First-principles data

[r²SCAN+SOC] cubic LaAgZn2(110) (space group #225), 9.7 Å film: DOS within ~0.2 eV of E_F = 0.765 states/eV per atom
[r2SCAN] MoRh2 (space group Pnma), (001) surface, 12.3 Å film: average nearest-neighbour interatomic distance = 2.593 Å, slab thickness between the outermost nuclei = 11.06 Å, shortest nearest-neighbor distance = 2.534 Å
[PBEsol] BaHf3N4 (space group P63/mmc): DOS within ~0.4 eV of E_F = 0.257 states/eV per atom
[BLYP] orthorhombic Cu3Ag3Sn2 (space group #25): DOS within ~0.4 eV of E_F = 0.257 states/eV per atom
[LDA] monoclinic Zr3TeSe5 (space group #8): calculated electronic band gap = 0.00 eV
[MS-B86bl] monoclinic Ga2PSb(010) (space group #8), 10.2 Å film: EA = 3.97 eV
[LDA] hexagonal Sc4InBiN2(11-20) (space group #187), 4.9 Å film (remark: doubtful: it includes the strain energy of another functional's geometry): specific surface energy = 1.57 J/m2
[r2SCAN] Cu3Au-type PtNi3, point defect Ca(Ni), 1 in 24 (remark: doubtful): net μ_spin per cell = 20.68 μB
[HSE06] tetragonal BaMgAsH (space group #129), neutral point defect V(H), 32-atom cell: calculated largest energy gap near the Fermi level = 1.430 eV, calculated HOMO-LUMO gap = 0.319 eV, net μ_spin per cell = 1 μB, max. atomic spin moment m_s = 0.029 μB
[r2SCAN] rhombohedral Hf3ZrC2 (space group #166): unit cell dimension a = 6.593 Å, c lattice constant = 15.84 Å
[r2SCAN] SrGa2Al (space group Pnma), (001) surface, 11.4 Å film: work function = 3.49 eV
[LDA] rhombohedral Ti2AlC (space group #166), neutral point defect V(Ti), 28-atom cell: DOS within ~0.4 eV of E_F = 0.555 states/eV per atom